Simulation summary

GeSi10C (space group P3m1)
functional: r2SCAN
calculated energy gap: 0.00 eV

SrCaGe2Se4 (space group P2/m), -2.4% biaxial strain in the (001) plane
functional: r2SCAN
calculated minimum direct band gap: 1.740 eV

Ga₂MgSeS₂Te (space group P1, No. 1)
functional: r2SCAN
remark: doubtful
harmonic mean of the directional hole effective masses: 0.474 m_e

CuPdRuNb (space group Pmmm, No. 47)
functional: r2SCAN
ΔE_f: -0.23 eV atom⁻¹

H₂Cl₃ (space group Fdd2, No. 43)
functional: rVV10
average volume per atom: 18.7 Å³ per atom

GaVO4 (space group I-4)
functional: HSE06
calculated minimum direct band gap: 5.367 eV

PtZrHfS₆ (space group P3m1, No. 156)
functional: HSE06+D3(BJ)
average volume per atom: 20.0 Å³ per atom

Sc₆SbAs₂Se₃ (space group C2/m, No. 12)
functional: HSE06
average volume per atom: 21.0 Å³ per atom

Al₇Rh (space group P4/mmm, No. 123)
functional: PET-OMAD-S (machine-learned potential)
average volume per atom: 15.2 Å³ per atom

Pt10SnGe (space group P-1)
functional: vdW-DF3-opt2
ΔE_f: -0.15 eV atom⁻¹

GaAlS3 (space group Cc), +1.5% uniaxial strain along [001]
functional: r2SCAN
a: 11.31 Å
b-axis lattice constant: 6.450 Å
unit-cell parameter c: 7.145 Å
D_calc: 2.897 g/cm3
average nearest-neighbour interatomic distance: 2.234 Å
d_min(S–first shell): 2.185 Å

LiZrPtIn (space group F-43m), +1% biaxial strain in the (001) plane
functional: vdW-DF3-opt2
average volume per atom: 17.3 Å³ per atom

NbCu₂As₂ (space group P3̄m1, No. 164)
functional: WC
remark: without LO-TO splitting
highest optical phonon frequency at Γ: 231 cm^-1

Ga₅N₂As₂Sb (space group R3m, No. 160), +2% biaxial strain in the (0001) plane, other dimensions held
functional: r2SCAN
average nearest-neighbour interatomic distance: 2.201 Å
d_min(As–first shell): 2.385 Å
longest center-to-vertex distance in the As coordination polyhedron: 2.487 Å

Ga₂NSb (space group Pmc2₁, No. 26), +1.2% uniaxial strain along [100]
functional: PBEsol
lowest zone-centre optic mode frequency (negative when imaginary): 36.15 cm^-1

AgYO₂ (space group P6₃/mmc, No. 194)
functional: MACE-MPA-0 (machine-learned potential)
average volume per atom: 17.2 Å³ per atom